Relaxed structures from a DFT study of Sc on Zr's site at the prismatic ⟨a⟩ edge dislocation in Zr (P63/mmc)

They can include metastable forms and reference structures, such as a clean host or a free molecule. Learned potentials proposed many of the starting structures, and made any amorphous part.

The defect in the dipole's cell (ScZr647), relaxed in PBEsol with the first 424 atoms held:
648
Lattice="42.8226 0 0 1.4974 33.2304 0 0 0 10.2462" pbc="T T T"
Zr 32.232 1.549 0.002
Zr 25.672 1.623 0.001
Zr 28.947 1.563 0.002
Zr 35.514 1.585 0.002
Zr 22.397 1.718 0.001
Zr 38.797 1.658 0.001
Zr 19.105 1.843 0.001
Zr 27.325 4.314 0.002
Zr 30.59 4.271 0.002
Zr 33.858 4.281 0.002
Zr 37.131 4.336 0.002
Zr 24.057 4.397 0.002
Zr 40.414 4.427 0.001
Zr 20.778 4.509 0.001
Zr 17.471 4.646 0.001
Zr 28.981 7.032 0.002
Zr 32.212 7.011 0.002
Zr 35.45 7.041 0.002
Zr 25.745 7.098 0.002
Zr 38.702 7.116 0.001
Zr 22.488 7.199 0.002
Zr 41.988 7.227 0.001
Zr 19.185 7.325 0.002
Zr 2.51 7.369 0
Zr 5.886 7.537 -0.001
Zr 15.815 7.493 0.002
Zr 9.193 7.571 0
Zr 12.492 7.559 0
Zr 27.467 9.833 0.002
Zr 30.615 9.784 0.002
Zr 33.768 9.786 0.002
Zr 36.917 9.84 0.002
Zr 24.33 9.92 0.002
Zr 40.05 9.937 0.001
Zr 21.213 10.041 0.002
Zr 43.151 10.082 0
Zr 18.153 10.219 0.001
Zr 3.355 10.304 0
Zr 6.324 10.525 0
Zr 15.158 10.459 0
Zr 9.267 10.57 -0.001
Zr 12.204 10.558 0.001
Zr 29.077 12.608 0.002
Zr 32.178 12.577 0.002
Zr 35.278 12.61 0.002
Zr 25.98 12.685 0.002
Zr 38.373 12.695 0.002
Zr 22.896 12.801 0.002
Zr 41.447 12.831 0.001
Zr 1.659 13.036 0
Zr 19.847 12.976 0.001
Zr 4.687 13.236 0
Zr 16.818 13.181 0.001
Zr 7.727 13.33 0
Zr 10.751 13.344 0
Zr 13.777 13.309 0.001
Zr 30.638 15.406 0.002
Zr 33.693 15.406 0.002
Zr 27.572 15.465 0.002
Zr 36.757 15.468 0.002
Zr 24.507 15.57 0.001
Zr 39.818 15.588 0.002
Zr 21.46 15.733 0.001
Zr 42.86 15.772 0.001
Zr 18.414 15.911 0.001
Zr 3.085 15.954 0
Zr 15.351 16.044 0
Zr 32.156 18.249 0.002
Zr 26.093 18.335 0.001
Zr 29.136 18.255 0.001
Zr 35.175 18.259 0.002
Zr 38.214 18.342 0.002
Zr 23.054 18.491 0.001
Zr 41.251 18.511 0.001
Zr 19.999 18.65 0.001
Zr 27.659 21.09 0.001
Zr 30.646 21.107 0.002
Zr 33.649 21.113 0.002
Zr 36.638 21.099 0.002
Zr 24.653 21.218 0.001
Zr 39.639 21.227 0.002
Zr 21.606 21.376 0
Zr 26.25 23.966 0.001
Zr 29.192 23.987 0.002
Zr 32.144 23.988 0.002
Zr 35.098 23.994 0.003
Zr 38.037 23.979 0.003
Zr 23.232 24.093 0
Zr 25.383 26.79 0
Zr 28.746 26.793 0
Zr 32.094 26.797 0.001
Zr 35.438 26.797 0.002
Zr 38.808 26.79 0.002
Zr 22.065 26.892 0
Zr 27.112 29.431 0.001
Zr 30.425 29.421 0.002
Zr 33.754 29.421 0.002
Zr 37.078 29.42 0.001
Zr 23.828 29.511 0.001
Zr 28.782 32.109 0.001
Zr 32.086 32.084 0.002
Zr 35.396 32.091 0.002
Zr 38.689 32.14 0.002
Zr 25.501 32.178 0.001
Zr 22.217 32.285 0.001
Zr 27.29 0.741 2.563
Zr 30.582 0.717 2.563
Zr 33.878 0.727 2.563
Zr 24.01 0.812 2.562
Zr 37.167 0.782 2.563
Zr 20.722 0.927 2.562
Zr 28.945 3.427 2.563
Zr 32.221 3.416 2.563
Zr 35.497 3.45 2.563
Zr 25.674 3.481 2.563
Zr 38.778 3.525 2.563
Zr 22.4 3.577 2.563
Zr 42.074 3.641 2.563
Zr 19.111 3.702 2.562
Zr 15.829 3.793 2.562
Zr 30.59 6.118 2.563
Zr 33.822 6.127 2.563
Zr 24.126 6.227 2.563
Zr 27.36 6.154 2.563
Zr 37.06 6.177 2.563
Zr 20.871 6.325 2.563
Zr 40.314 6.259 2.563
Zr 0.78 6.364 2.562
Zr 4.149 6.444 2.561
Zr 10.855 6.436 2.562
Zr 14.204 6.439 2.563
Zr 17.565 6.43 2.563
Zr 32.183 8.837 2.564
Zr 25.886 8.916 2.563
Zr 29.029 8.854 2.564
Zr 35.339 8.866 2.564
Zr 38.481 8.937 2.563
Zr 22.765 9.011 2.563
Zr 41.598 9.038 2.562
Zr 19.672 9.122 2.563
Zr 1.852 9.156 2.561
Zr 7.788 9.242 2.561
Zr 10.742 9.245 2.56
Zr 13.693 9.245 2.559
Zr 4.849 9.253 2.56
Zr 16.643 9.253 2.563
Zr 27.494 11.63 2.563
Zr 30.61 11.58 2.564
Zr 33.733 11.583 2.563
Zr 36.851 11.641 2.563
Zr 24.39 11.719 2.563
Zr 39.957 11.738 2.563
Zr 21.299 11.835 2.563
Zr 43.042 11.869 2.562
Zr 3.256 12.031 2.561
Zr 18.245 11.991 2.562
Zr 6.252 12.135 2.561
Zr 9.245 12.12 2.561
Zr 12.247 12.128 2.562
Zr 15.234 12.129 2.562
Zr 32.161 14.324 2.564
Zr 25.983 14.445 2.563
Zr 29.068 14.361 2.563
Zr 35.254 14.362 2.564
Zr 38.341 14.453 2.564
Zr 22.905 14.56 2.562
Zr 41.419 14.58 2.563
Zr 19.847 14.716 2.562
Zr 1.649 14.751 2.562
Zr 4.686 14.91 2.562
Zr 16.806 14.877 2.562
Zr 13.764 14.97 2.562
Zr 30.622 17.101 2.563
Zr 33.682 17.101 2.564
Zr 27.554 17.172 2.563
Zr 36.75 17.173 2.564
Zr 24.488 17.296 2.563
Zr 39.817 17.304 2.563
Zr 21.44 17.472 2.562
Zr 42.862 17.494 2.562
Zr 18.396 17.64 2.562
Zr 29.122 19.912 2.563
Zr 32.146 19.887 2.563
Zr 35.17 19.91 2.563
Zr 26.08 20.024 2.562
Zr 38.212 20.021 2.564
Zr 23.052 20.226 2.562
Zr 41.238 20.234 2.563
Zr 20.008 20.408 2.561
Zr 27.732 22.744 2.562
Zr 30.681 22.669 2.563
Zr 33.617 22.665 2.564
Zr 36.563 22.726 2.563
Zr 24.744 22.982 2.562
Zr 39.538 22.972 2.564
Zr 21.695 23.168 2.561
Zr 27.134 25.717 2.561
Zr 30.45 25.669 2.563
Zr 33.748 25.666 2.564
Zr 37.06 25.709 2.564
Zr 23.76 25.888 2.561
Zr 28.781 28.512 2.563
Zr 32.09 28.497 2.563
Zr 35.4 28.51 2.563
Zr 25.473 28.568 2.562
Zr 38.716 28.563 2.563
Zr 22.161 28.705 2.562
Zr 30.427 31.237 2.563
Zr 33.737 31.235 2.563
Zr 27.125 31.271 2.563
Zr 37.046 31.26 2.563
Zr 23.836 31.37 2.562
Zr 32.232 1.549 5.125
Zr 25.672 1.623 5.125
Zr 28.947 1.563 5.125
Zr 35.515 1.585 5.125
Zr 22.397 1.718 5.124
Zr 38.797 1.658 5.125
Zr 19.105 1.843 5.124
Zr 27.325 4.314 5.125
Zr 30.59 4.271 5.125
Zr 33.857 4.28 5.125
Zr 37.131 4.336 5.125
Zr 24.057 4.397 5.125
Zr 40.414 4.427 5.124
Zr 20.778 4.509 5.124
Zr 17.471 4.646 5.124
Zr 28.981 7.032 5.125
Zr 32.212 7.011 5.125
Zr 35.45 7.041 5.125
Zr 25.745 7.098 5.125
Zr 38.702 7.116 5.125
Zr 22.489 7.199 5.125
Zr 41.988 7.227 5.124
Zr 19.185 7.325 5.125
Zr 2.51 7.369 5.123
Zr 5.886 7.537 5.122
Zr 15.815 7.493 5.125
Zr 9.193 7.571 5.123
Zr 12.492 7.559 5.123
Zr 27.467 9.833 5.125
Zr 30.615 9.784 5.125
Zr 33.768 9.786 5.125
Zr 36.917 9.84 5.125
Zr 24.33 9.92 5.125
Zr 40.05 9.937 5.124
Zr 21.213 10.041 5.125
Zr 43.151 10.082 5.123
Zr 18.153 10.219 5.124
Zr 3.355 10.304 5.123
Zr 6.324 10.525 5.123
Zr 15.158 10.459 5.123
Zr 9.267 10.57 5.123
Zr 12.204 10.558 5.124
Zr 29.077 12.608 5.125
Zr 32.178 12.577 5.125
Zr 35.278 12.609 5.125
Zr 25.98 12.685 5.125
Zr 38.373 12.694 5.125
Zr 22.896 12.801 5.125
Zr 41.447 12.831 5.124
Zr 1.659 13.036 5.123
Zr 19.847 12.975 5.125
Zr 4.687 13.236 5.123
Zr 16.818 13.181 5.124
Zr 7.727 13.33 5.123
Zr 10.75 13.344 5.123
Zr 13.776 13.309 5.124
Zr 30.638 15.406 5.125
Zr 33.693 15.406 5.125
Zr 27.572 15.465 5.125
Zr 36.757 15.468 5.125
Zr 24.507 15.57 5.124
Zr 39.818 15.588 5.125
Zr 21.46 15.733 5.124
Zr 42.86 15.772 5.124
Zr 18.414 15.911 5.124
Zr 3.085 15.954 5.123
Zr 15.351 16.044 5.124
Zr 32.156 18.248 5.125
Zr 26.093 18.335 5.124
Zr 29.136 18.255 5.125
Zr 35.175 18.259 5.125
Zr 38.214 18.342 5.125
Zr 23.054 18.491 5.124
Zr 41.251 18.511 5.124
Zr 19.999 18.65 5.124
Zr 27.658 21.09 5.124
Zr 30.646 21.107 5.125
Zr 33.649 21.112 5.125
Zr 36.638 21.099 5.125
Zr 24.653 21.218 5.124
Zr 39.639 21.227 5.125
Zr 21.606 21.376 5.123
Zr 26.25 23.966 5.124
Zr 29.192 23.987 5.125
Zr 32.144 23.988 5.126
Zr 35.098 23.993 5.126
Zr 38.036 23.979 5.126
Zr 23.232 24.093 5.123
Zr 25.383 26.79 5.123
Zr 28.746 26.793 5.123
Zr 32.094 26.797 5.125
Zr 35.438 26.797 5.125
Zr 38.808 26.79 5.125
Zr 22.065 26.892 5.123
Zr 27.111 29.431 5.124
Zr 30.425 29.421 5.125
Zr 33.754 29.421 5.125
Zr 37.078 29.42 5.124
Zr 23.828 29.511 5.124
Zr 28.782 32.109 5.125
Zr 32.086 32.084 5.125
Zr 35.396 32.091 5.125
Zr 38.689 32.14 5.125
Zr 25.501 32.178 5.124
Zr 22.217 32.285 5.124
Zr 27.29 0.741 7.686
Zr 30.582 0.717 7.686
Zr 33.878 0.727 7.686
Zr 24.01 0.812 7.685
Zr 37.167 0.782 7.686
Zr 20.722 0.927 7.685
Zr 28.945 3.427 7.686
Zr 32.221 3.416 7.686
Zr 35.497 3.45 7.686
Zr 25.674 3.481 7.686
Zr 38.778 3.526 7.686
Zr 22.4 3.577 7.686
Zr 42.074 3.641 7.686
Zr 19.111 3.702 7.685
Zr 15.829 3.793 7.685
Zr 30.59 6.118 7.686
Zr 33.822 6.127 7.686
Zr 24.126 6.227 7.686
Zr 27.36 6.154 7.686
Zr 37.06 6.177 7.686
Zr 20.871 6.325 7.686
Zr 40.314 6.259 7.686
Zr 0.78 6.364 7.685
Zr 4.149 6.444 7.684
Zr 10.855 6.436 7.685
Zr 14.203 6.439 7.686
Zr 17.565 6.43 7.686
Zr 32.183 8.837 7.687
Zr 25.886 8.916 7.686
Zr 29.029 8.854 7.687
Zr 35.339 8.866 7.687
Zr 38.481 8.937 7.686
Zr 22.765 9.011 7.686
Zr 41.598 9.038 7.685
Zr 19.672 9.122 7.686
Zr 1.852 9.156 7.684
Zr 7.788 9.242 7.684
Zr 10.742 9.245 7.683
Zr 13.693 9.245 7.682
Zr 4.849 9.253 7.683
Zr 16.643 9.253 7.686
Zr 27.495 11.63 7.686
Zr 30.61 11.58 7.687
Zr 33.733 11.583 7.687
Zr 36.851 11.641 7.686
Zr 24.39 11.719 7.686
Zr 39.957 11.738 7.686
Zr 21.299 11.835 7.686
Zr 43.042 11.869 7.685
Zr 3.256 12.031 7.684
Zr 18.245 11.991 7.685
Zr 6.252 12.135 7.684
Zr 9.245 12.12 7.684
Zr 12.247 12.129 7.685
Zr 15.234 12.129 7.685
Zr 32.161 14.324 7.687
Zr 25.983 14.445 7.686
Zr 29.068 14.36 7.687
Zr 35.254 14.362 7.687
Zr 38.341 14.453 7.687
Zr 22.905 14.56 7.686
Zr 41.419 14.58 7.686
Zr 19.847 14.716 7.685
Zr 1.649 14.751 7.685
Zr 4.686 14.91 7.685
Zr 16.806 14.877 7.685
Zr 13.764 14.969 7.685
Zr 30.622 17.101 7.686
Zr 33.682 17.101 7.687
Zr 27.554 17.172 7.686
Zr 36.75 17.173 7.687
Zr 24.488 17.296 7.686
Zr 39.817 17.304 7.686
Zr 21.44 17.472 7.685
Zr 42.862 17.494 7.685
Zr 18.396 17.64 7.685
Zr 29.122 19.912 7.686
Zr 32.146 19.887 7.686
Zr 35.17 19.909 7.687
Zr 26.08 20.024 7.685
Zr 38.212 20.021 7.687
Zr 23.052 20.226 7.685
Zr 41.238 20.234 7.686
Zr 20.008 20.408 7.684
Zr 27.732 22.744 7.686
Zr 30.681 22.669 7.686
Zr 33.617 22.665 7.686
Zr 36.563 22.726 7.686
Zr 24.745 22.982 7.685
Zr 39.538 22.973 7.687
Zr 21.695 23.168 7.684
Zr 27.134 25.717 7.684
Zr 30.45 25.669 7.686
Zr 33.748 25.666 7.687
Zr 37.06 25.709 7.687
Zr 23.76 25.888 7.684
Zr 28.781 28.512 7.686
Zr 32.09 28.497 7.686
Zr 35.4 28.51 7.686
Zr 25.473 28.568 7.685
Zr 38.716 28.563 7.686
Zr 22.161 28.705 7.685
Zr 30.427 31.237 7.686
Zr 33.737 31.235 7.686
Zr 27.125 31.271 7.686
Zr 37.046 31.26 7.686
Zr 23.836 31.37 7.685
Zr 42.097 1.768 0.001
Zr 2.594 1.906 0.001
Zr 5.898 1.982 0.001
Zr 9.207 2.001 0
Zr 12.515 1.993 0
Zr 15.815 1.95 0.001
Zr 0.893 4.551 0.001
Zr 4.23 4.683 0.001
Zr 7.544 4.728 0
Zr 10.854 4.736 0
Zr 14.162 4.715 0.001
Zr 6.154 16.075 0
Zr 9.222 16.133 0
Zr 12.282 16.123 0
Zr 1.485 18.678 0
Zr 4.565 18.796 0
Zr 16.924 18.772 0
Zr 7.655 18.877 0
Zr 10.747 18.904 0
Zr 13.839 18.861 0
Zr 42.685 21.39 0.002
Zr 2.953 21.514 0
Zr 18.52 21.497 0
Zr 6.061 21.602 0
Zr 12.301 21.647 0
Zr 15.416 21.592 0
Zr 9.18 21.652 0.001
Zr 41.047 24.1 0.002
Zr 1.312 24.213 0.001
Zr 20.145 24.205 0
Zr 4.435 24.309 0.001
Zr 17.028 24.303 0
Zr 7.576 24.377 0.001
Zr 10.734 24.403 0
Zr 13.888 24.372 0
Zr 42.165 26.887 0.002
Zr 2.625 26.989 0.001
Zr 18.806 26.992 0
Zr 5.881 27.066 0.001
Zr 9.111 27.109 0.002
Zr 12.334 27.111 0.001
Zr 15.57 27.07 0
Zr 40.378 29.478 0.001
Zr 20.538 29.638 0.001
Zr 43.694 29.614 0.001
Zr 4.169 29.723 0.002
Zr 17.264 29.739 0.001
Zr 7.449 29.791 0.001
Zr 10.711 29.817 0.002
Zr 13.991 29.801 0.001
Zr 41.984 32.233 0.002
Zr 2.479 32.367 0.001
Zr 18.93 32.406 0.001
Zr 5.775 32.466 0.001
Zr 9.065 32.514 0.001
Zr 12.36 32.515 0.001
Zr 15.65 32.484 0.001
Zr 40.465 0.885 2.563
Zr 0.959 1.018 2.562
Zr 17.437 1.04 2.562
Zr 4.252 1.106 2.562
Zr 7.547 1.147 2.561
Zr 10.856 1.147 2.562
Zr 14.158 1.116 2.562
Zr 2.564 3.772 2.562
Zr 5.867 3.816 2.562
Zr 9.193 3.813 2.562
Zr 12.52 3.81 2.562
Zr 7.513 6.437 2.561
Zr 7.722 14.977 2.562
Zr 10.741 14.983 2.562
Zr 3.083 17.668 2.561
Zr 6.146 17.777 2.562
Zr 9.209 17.827 2.562
Zr 12.266 17.82 2.562
Zr 15.333 17.754 2.562
Zr 1.456 20.43 2.563
Zr 16.929 20.533 2.561
Zr 4.533 20.553 2.561
Zr 7.631 20.628 2.56
Zr 13.834 20.615 2.561
Zr 10.732 20.651 2.561
Zr 42.576 23.182 2.563
Zr 2.863 23.315 2.562
Zr 18.584 23.295 2.561
Zr 6 23.399 2.561
Zr 9.15 23.449 2.56
Zr 12.301 23.441 2.56
Zr 15.449 23.389 2.561
Zr 40.447 25.893 2.563
Zr 20.449 26.015 2.561
Zr 43.781 26.026 2.563
Zr 4.239 26.132 2.561
Zr 17.188 26.119 2.561
Zr 7.479 26.189 2.564
Zr 10.726 26.215 2.564
Zr 13.949 26.195 2.561
Zr 42.053 28.706 2.563
Zr 2.53 28.823 2.561
Zr 18.88 28.819 2.562
Zr 5.817 28.907 2.563
Zr 15.612 28.907 2.56
Zr 9.08 28.962 2.564
Zr 12.341 28.958 2.561
Zr 40.349 31.347 2.563
Zr 20.542 31.496 2.562
Zr 43.67 31.486 2.563
Zr 4.144 31.59 2.562
Zr 17.266 31.596 2.562
Zr 7.425 31.658 2.56
Zr 10.708 31.685 2.562
Zr 13.993 31.664 2.561
Zr 42.097 1.768 5.124
Zr 2.593 1.907 5.124
Zr 5.898 1.983 5.124
Zr 9.207 2.002 5.123
Zr 12.516 1.993 5.123
Zr 15.815 1.95 5.124
Zr 0.893 4.552 5.124
Zr 4.229 4.683 5.124
Zr 7.544 4.729 5.123
Zr 10.854 4.736 5.123
Zr 14.162 4.715 5.124
Zr 6.154 16.075 5.123
Zr 9.222 16.133 5.123
Zr 12.282 16.123 5.123
Zr 1.485 18.678 5.123
Zr 4.564 18.795 5.123
Zr 16.924 18.772 5.123
Zr 7.655 18.877 5.123
Zr 10.747 18.904 5.123
Zr 13.84 18.861 5.123
Zr 42.684 21.39 5.125
Zr 2.953 21.514 5.124
Zr 18.52 21.497 5.123
Zr 6.059 21.596 5.123
Zr 9.18 21.649 5.123
Zr 12.303 21.643 5.123
Zr 15.416 21.591 5.123
Zr 41.046 24.1 5.125
Zr 1.31 24.212 5.124
Zr 20.146 24.205 5.123
Zr 4.432 24.31 5.123
Zr 17.029 24.303 5.123
Zr 7.576 24.359 5.125
Zr 10.733 24.384 5.124
Zr 13.886 24.371 5.123
Zr 42.164 26.887 5.125
Zr 2.622 26.988 5.125
Zr 18.807 26.991 5.123
Zr 5.869 27.072 5.123
Sc 9.104 27.111 5.124
Zr 12.346 27.12 5.124
Zr 15.575 27.069 5.123
Zr 40.378 29.478 5.124
Zr 20.538 29.638 5.124
Zr 43.693 29.613 5.125
Zr 4.161 29.725 5.124
Zr 17.264 29.74 5.124
Zr 7.436 29.808 5.124
Zr 10.725 29.83 5.125
Zr 13.995 29.801 5.124
Zr 41.984 32.233 5.125
Zr 2.478 32.368 5.124
Zr 18.93 32.406 5.124
Zr 5.772 32.469 5.124
Zr 9.065 32.517 5.124
Zr 12.362 32.518 5.124
Zr 15.65 32.484 5.124
Zr 40.465 0.885 7.686
Zr 0.959 1.018 7.686
Zr 17.437 1.04 7.685
Zr 4.252 1.106 7.685
Zr 7.547 1.147 7.686
Zr 10.857 1.147 7.685
Zr 14.158 1.115 7.685
Zr 2.564 3.772 7.686
Zr 5.868 3.816 7.685
Zr 9.193 3.813 7.685
Zr 12.52 3.81 7.685
Zr 7.513 6.437 7.684
Zr 7.722 14.977 7.685
Zr 10.741 14.983 7.685
Zr 3.083 17.668 7.685
Zr 6.146 17.777 7.685
Zr 9.209 17.827 7.685
Zr 12.266 17.82 7.685
Zr 15.333 17.754 7.685
Zr 1.456 20.431 7.685
Zr 16.929 20.533 7.684
Zr 4.533 20.552 7.685
Zr 7.632 20.627 7.686
Zr 13.834 20.615 7.685
Zr 10.732 20.65 7.686
Zr 42.576 23.182 7.686
Zr 2.863 23.315 7.686
Zr 18.584 23.295 7.684
Zr 5.999 23.398 7.685
Zr 9.15 23.448 7.686
Zr 12.302 23.441 7.685
Zr 15.449 23.389 7.684
Zr 40.447 25.894 7.687
Zr 20.449 26.015 7.684
Zr 43.781 26.027 7.686
Zr 4.24 26.132 7.686
Zr 17.188 26.119 7.685
Zr 7.479 26.19 7.683
Zr 10.726 26.216 7.679
Zr 13.949 26.195 7.685
Zr 42.053 28.706 7.686
Zr 2.53 28.824 7.688
Zr 18.88 28.819 7.685
Zr 5.817 28.907 7.685
Zr 15.612 28.908 7.686
Zr 9.08 28.963 7.683
Zr 12.342 28.958 7.686
Zr 40.349 31.347 7.686
Zr 20.542 31.496 7.685
Zr 43.67 31.486 7.686
Zr 4.144 31.59 7.687
Zr 17.267 31.596 7.685
Zr 7.426 31.659 7.686
Zr 10.708 31.685 7.686
Zr 13.993 31.664 7.686

The defect in the perfect supercell (ScZr255), relaxed in PBEsol with the first 38 atoms held:
256
Lattice="25.4644 0 0 12.7322 22.0528 0 0 0 10.2462" pbc="T T T"
Zr 12.732 1.838 0
Zr 12.732 7.351 0
Zr 11.141 10.108 0
Zr 14.324 10.108 0
Zr 19.098 12.864 0
Zr 31.83 12.864 0
Zr 23.873 15.621 0
Zr 27.056 15.621 0
Zr 25.464 18.377 0
Zr 12.732 3.676 2.562
Zr 12.732 9.189 2.562
Zr 7.958 11.945 2.562
Zr 17.507 11.945 2.562
Zr 22.281 14.702 2.562
Zr 25.464 14.702 2.562
Zr 28.648 14.702 2.562
Zr 23.873 17.459 2.562
Zr 27.056 17.459 2.562
Zr 25.464 20.215 2.562
Zr 12.732 1.838 5.123
Zr 12.732 7.351 5.123
Zr 11.141 10.108 5.123
Zr 14.324 10.108 5.123
Zr 19.098 12.864 5.123
Zr 31.83 12.864 5.123
Zr 23.873 15.621 5.123
Zr 27.056 15.621 5.123
Zr 25.464 18.377 5.123
Zr 12.732 3.676 7.685
Zr 12.732 9.189 7.685
Zr 7.958 11.945 7.685
Zr 17.507 11.945 7.685
Zr 22.281 14.702 7.685
Zr 25.464 14.702 7.685
Zr 28.648 14.702 7.685
Zr 23.873 17.459 7.685
Zr 27.056 17.459 7.685
Zr 25.464 20.215 7.685
Zr 3.192 1.842 0
Zr 6.37 1.838 0
Zr 9.55 1.838 0
Zr 15.915 1.838 0
Zr 19.095 1.84 0
Zr 22.274 1.843 0
Sc 25.466 1.838 -0.001
Zr 4.778 4.596 0
Zr 7.959 4.596 0
Zr 11.141 4.595 0
Zr 14.324 4.595 0
Zr 17.506 4.596 0
Zr 20.688 4.597 0
Zr 23.866 4.6 0
Zr 27.065 4.6 0
Zr 6.368 7.352 0
Zr 9.55 7.352 0
Zr 15.915 7.352 0
Zr 19.097 7.352 0
Zr 22.28 7.354 0
Zr 25.464 7.352 0
Zr 28.65 7.354 0
Zr 7.959 10.108 0
Zr 17.507 10.108 0
Zr 20.69 10.109 0
Zr 23.874 10.109 0
Zr 27.057 10.109 0
Zr 30.24 10.109 0
Zr 9.55 12.865 0
Zr 12.733 12.864 0
Zr 15.916 12.864 0
Zr 22.282 12.865 0
Zr 25.465 12.865 0
Zr 28.648 12.865 0
Zr 11.142 15.62 0
Zr 14.324 15.62 0
Zr 17.508 15.621 0
Zr 20.691 15.621 0
Zr 30.24 15.622 0
Zr 33.422 15.62 0
Zr 12.733 18.375 0
Zr 15.917 18.375 0
Zr 19.1 18.377 0
Zr 22.282 18.377 0
Zr 28.648 18.378 0
Zr 31.831 18.378 0
Zr 35.014 18.375 0
Zr 14.325 21.125 0
Zr 17.508 21.134 0
Zr 20.691 21.134 0
Zr 23.874 21.134 0
Zr 27.057 21.134 0
Zr 30.24 21.135 0
Zr 33.423 21.134 0
Zr 36.606 21.125 0
Zr 1.597 0.914 2.557
Zr 4.774 0.92 2.562
Zr 7.957 0.918 2.562
Zr 11.139 0.919 2.562
Zr 14.323 0.919 2.562
Zr 17.506 0.918 2.562
Zr 20.689 0.92 2.562
Zr 23.866 0.915 2.556
Zr 3.18 3.675 2.562
Zr 6.367 3.676 2.562
Zr 9.549 3.675 2.562
Zr 15.914 3.675 2.562
Zr 19.095 3.676 2.564
Zr 22.281 3.675 2.563
Zr 25.463 3.682 2.557
Zr 4.775 6.433 2.562
Zr 7.957 6.432 2.562
Zr 11.14 6.432 2.562
Zr 14.322 6.432 2.562
Zr 17.505 6.433 2.562
Zr 20.687 6.433 2.563
Zr 23.87 6.431 2.562
Zr 27.056 6.431 2.562
Zr 6.366 9.189 2.562
Zr 9.549 9.188 2.562
Zr 15.914 9.189 2.562
Zr 19.098 9.189 2.562
Zr 22.281 9.189 2.562
Zr 25.464 9.189 2.561
Zr 28.646 9.189 2.562
Zr 11.14 11.945 2.562
Zr 14.323 11.945 2.562
Zr 20.689 11.945 2.562
Zr 23.872 11.945 2.562
Zr 27.055 11.945 2.562
Zr 30.238 11.945 2.562
Zr 9.549 14.701 2.562
Zr 12.732 14.7 2.562
Zr 15.915 14.701 2.562
Zr 19.098 14.701 2.562
Zr 31.83 14.701 2.562
Zr 11.14 17.456 2.563
Zr 14.323 17.456 2.563
Zr 17.507 17.458 2.562
Zr 20.689 17.458 2.562
Zr 30.239 17.459 2.562
Zr 33.421 17.458 2.562
Zr 12.732 20.215 2.562
Zr 15.913 20.214 2.562
Zr 19.097 20.215 2.561
Zr 22.28 20.215 2.562
Zr 28.647 20.215 2.562
Zr 31.83 20.215 2.562
Zr 35.014 20.214 2.562
Zr 3.178 1.836 5.123
Zr 6.366 1.839 5.123
Zr 9.549 1.838 5.123
Zr 15.916 1.838 5.123
Zr 19.1 1.839 5.123
Zr 22.288 1.836 5.123
Zr 25.465 1.838 5.123
Zr 4.775 4.595 5.123
Zr 7.959 4.596 5.123
Zr 11.142 4.595 5.123
Zr 14.324 4.595 5.123
Zr 17.507 4.596 5.123
Zr 20.691 4.595 5.124
Zr 23.879 4.591 5.123
Zr 27.051 4.591 5.123
Zr 6.368 7.352 5.123
Zr 9.55 7.352 5.123
Zr 15.915 7.352 5.123
Zr 19.098 7.351 5.123
Zr 22.282 7.351 5.123
Zr 25.465 7.351 5.123
Zr 28.648 7.351 5.123
Zr 7.958 10.108 5.123
Zr 17.507 10.108 5.123
Zr 20.691 10.108 5.123
Zr 23.874 10.108 5.123
Zr 27.056 10.108 5.123
Zr 30.239 10.108 5.123
Zr 9.55 12.865 5.123
Zr 12.733 12.864 5.123
Zr 15.916 12.864 5.123
Zr 22.282 12.865 5.123
Zr 25.465 12.865 5.123
Zr 28.648 12.865 5.123
Zr 11.142 15.62 5.123
Zr 14.324 15.62 5.123
Zr 17.508 15.621 5.123
Zr 20.69 15.621 5.123
Zr 30.24 15.622 5.123
Zr 33.423 15.621 5.123
Zr 12.733 18.379 5.123
Zr 15.915 18.378 5.123
Zr 19.099 18.378 5.123
Zr 22.282 18.377 5.123
Zr 28.648 18.378 5.123
Zr 31.832 18.379 5.123
Zr 35.015 18.378 5.123
Zr 14.324 21.141 5.123
Zr 17.507 21.135 5.123
Zr 20.69 21.134 5.123
Zr 23.873 21.134 5.123
Zr 27.057 21.134 5.123
Zr 30.24 21.134 5.123
Zr 33.423 21.135 5.123
Zr 36.606 21.141 5.123
Zr 1.598 0.915 7.688
Zr 4.773 0.92 7.683
Zr 7.957 0.918 7.684
Zr 11.139 0.919 7.685
Zr 14.323 0.919 7.684
Zr 17.505 0.918 7.685
Zr 20.689 0.92 7.684
Zr 23.865 0.915 7.689
Zr 3.182 3.674 7.684
Zr 6.367 3.676 7.683
Zr 9.549 3.675 7.685
Zr 15.914 3.675 7.685
Zr 19.095 3.676 7.684
Zr 22.282 3.674 7.684
Zr 25.464 3.683 7.688
Zr 4.775 6.433 7.683
Zr 7.958 6.432 7.685
Zr 11.14 6.432 7.685
Zr 14.322 6.432 7.685
Zr 17.505 6.432 7.685
Zr 20.687 6.433 7.684
Zr 23.87 6.431 7.684
Zr 27.056 6.431 7.684
Zr 6.366 9.189 7.685
Zr 9.549 9.188 7.685
Zr 15.915 9.189 7.685
Zr 19.098 9.189 7.685
Zr 22.281 9.189 7.685
Zr 25.464 9.188 7.684
Zr 28.646 9.189 7.684
Zr 11.14 11.945 7.685
Zr 14.323 11.945 7.685
Zr 20.689 11.945 7.685
Zr 23.872 11.945 7.685
Zr 27.055 11.945 7.685
Zr 30.238 11.944 7.685
Zr 9.549 14.701 7.685
Zr 12.732 14.7 7.685
Zr 15.915 14.701 7.685
Zr 19.098 14.702 7.685
Zr 31.83 14.701 7.684
Zr 11.14 17.456 7.683
Zr 14.323 17.456 7.684
Zr 17.507 17.458 7.684
Zr 20.689 17.458 7.685
Zr 30.239 17.459 7.685
Zr 33.421 17.458 7.684
Zr 12.731 20.216 7.683
Zr 15.913 20.214 7.684
Zr 19.098 20.215 7.684
Zr 22.28 20.215 7.685
Zr 28.647 20.215 7.685
Zr 31.83 20.215 7.684
Zr 35.014 20.214 7.684
